4H-SiC (P63mc), interstitial Ir, 4H polytype, charge -1, atom: Ir with 4 C at 2.02 to 2.24 Å and 6 Si at 2.15 to 2.59 Å, part of the defect by r²SCAN ΔSCF (remark: such values missed their lab check, which had only other elements; the frozen core may make Ir's shifts too large) => Ir 4f binding energy minus that of iridium substituting for silicon in charge state +1 -2.65 eV, initial-state contribution to the Ir 4f core-level shift relative to substitutional Ir on the Si site in charge state +1 -2.62 eV, final-state screening term in ΔE<sub>B</sub>(Ir 4f) relative to Ir_Si(q = +1) -0.03 eV